BiSb₃Se₆ (P2₁/m) was studied in r²SCAN+rVV10, where its computed electronic band gap equals 1.09 eV. Within r2SCAN meta-GGA, the (0001) surface of MgGeTeO6 (P-31c) (remark: may be polar) is found to have a surface formation energy of 2.33 J/m2. Within phonons alone in r²SCAN, at 300 K, intermetallic Y₄Mg₃Rh₂ (P2/m) is found to have an electron MFP at room temperature (r²SCAN, incl. SOC correction if any) of 4.0 nm and a phonon-limited electrical resistivity at room temperature (r2SCAN, including any spin-orbit correction) of 50.11 μΩ-cm. Within r²SCAN+rVV10, lithium tin selenide (Li₂Sn₂Se₃) (C2/m) is found to have a B0 of 26 GPa. lithium tantalum niobium telluride (Li₆TaNbTe₈) (P4̄m2) was studied in r²SCAN with the gap of HSE06, with independent particles, where its largest principal static electronic refractive index n(0) equals 2.26 and its single-oscillator energy E0 equals 4.7 eV. Within r²SCAN+rVV10, yttrium palladium selenide (Y₂PdSe) (R3̄m) is found to have a spin polarization of the current (negative for minority spin) of 0.00 %, a Fermi velocity (RMS average) of 3.74 10⁵ m/s, a minimum directional plasma frequency of 3.21 eV, an electron mean free path–resistivity product λρ_0 of 18.6 10⁻¹⁶ Ω m², a best-axis ρλ product of 18.5 10⁻¹⁶ Ω m² and a (ρλ)_max (worst axis) of 18.7 10⁻¹⁶ Ω m². Ti3Sn2O10 (Cmm2) was studied in r2SCAN meta-GGA, where its computed minimum direct band gap equals 2.18 eV. Within HSEsol, lithium zinc fluoride (Li₂ZnF₄) (Imma) is found to have a volume of 10.2 Å³ per atom. The (110) surface of β-Li3PO4 (Pmn21) was studied in r²SCAN+rVV10, where its surface formation energy equals 0.68 J/m2. The (0001) surface plane of BiGaO₆Te (P312) was studied in r2SCAN meta-GGA (remark: may be polar), where its surface formation energy equals 2.17 J/m2. CoO₈P₂Sn (P2₁/m) was studied in r²SCAN+U, where its modulus of rigidity (G) equals 45 GPa and its Young's modulus equals 103 GPa. Within r²SCAN, harmonic, O₄SbTl (P2₁/c) (element: Tl) is found to have a lowest Γ-point optical phonon frequency (r2SCAN, negative if imaginary) of 60 cm^-1, an ω_max(Γ) (r2SCAN, no LO-TO splitting) of 758 cm^-1, a lowest cell-doubling phonon frequency (r2SCAN, negative if imaginary) of 37 cm^-1, a r2SCAN most negative phonon frequency (0 if no imaginary modes) of 0 cm^-1, a max. phonon freq. (r2SCAN) of 758 cm^-1 and a centre of gravity of the r²SCAN vibrational density of states of 346 cm^-1.